compound; symmetry; system; theory; remark; result
K4CuFeF8; P4/mmm; -; PBE+U; -; volume per atom 16.4 Å³/atom
Pb2GeSiO8; P-4m2; -; HSE06@PBE; -; computed energy band gap 2.41 eV
TaNbMo2Ni12; Pmm2; -; GGA-PBEsol; doubtful: it includes the strain energy of another functional's geometry; ΔH_f -0.24 eV atom⁻¹
CaZnCl4; -; sheet; GGA-PBE; -; "mean distance to the closest neighbouring atom 2.545 Å; vertical distance between the top and bottom atoms 2.816 Å; unit cell dimension a 3.860 Å; lattice parameter b 6.668 Å; Zn-site bond length averaged over the 6 nearest neighbours 2.535 Å"
Tl2CO3; C2/m; +4.5% biaxial strain in the (010) plane; AM05; -; computed energy band gap 2.19 eV
ordered ZnSe0.5Te0.5; R-3m; -; PET-OMAD-S (machine-learned potential); -; "C44 33.94 GPa; polycrystalline Poisson's ratio ν (Hill average) 0.318; speed of sound (longitudinal, polycrystalline) 3.807 km/s; transverse wave speed c_T in a polycrystalline solid 1.967 km/s; Debye temperature derived from elastic moduli 239.8 K"
Sn2GeSiO8; P3m1; -; GGA-PBEsol; -; m_e* 0.37 m_e
NaTaSO2; P4/mmm; +2% biaxial strain in the (110) plane; LDA; -; "total energy per atom referenced to zero strain 9.368 meV atom⁻¹; avg. in-plane stress (+ = tension) 5.062 GPa"